Simulation summary

Crystal & Case & Functional & Remark & Shift on doping of the fourth-lowest level into which the conduction band edge splits (majority spin) [eV] & Spectral weight of the fourth-lowest level into which the conduction band edge splits (majority spin) [%] \\
\hline
GaAlAs2 (P-4m2) with O on 6.25% of the As sites (1.4×10²¹ cm⁻³) & ordered alloy, periodic array of neutral dopants, at the undoped r2SCAN lattice, site symmetry mm2, no spin-orbit coupling & TASK on r²SCAN geometries & not checked against measurements; another form is close in energy, and other methods may prefer it; the conduction band edge is ill-defined & 0.622 & 23 \\